1. cubic Nb₃Ag in Fm-3m: RPA@r²SCAN enthalpy of mixing ΔH_mix with respect to pure Im-3m niobium and Im-3m silver 265.9 meV atom⁻¹